Simulation summary

Ca2Ta2O7 in Fd-3m, +0.8% uniaxial strain along [111]; HSE06; lattice constant a 10.46 Å; density 6.437 g/cm³; mean distance to the nearest neighbour 2.052 Å; shortest distance from Ta to its first shell of neighbours 1.970 Å; longest distance from Ta to its first shell of neighbours 1.981 Å; mean transverse strain -0.158 %; vs measured: unstrained Ca2Ta2O7 (pyrochlore, Fd-3m): a = 10.42 Å